r²SCAN predicts that the (10-13)/[1-210] symmetric tilt GB in hcp Ru (uniaxial strain normal to the GB at 0 K (transverse lattice clamped), 44-site supercell, 2.7 Å minimum lateral extent, 13 Å between boundaries, 450 eV cutoff, strain measured from the clean bicrystal) has a most-elongated Ru-Ru bond distance at a strain of 0% of 2.69 Å and a radius of the largest empty sphere between nuclei at 0% strain of 2.0 Å.